First-principles data

We ran HSE06 on CdZn2STeSe [Cm] and found that its E_f is -0.7 eV/atom.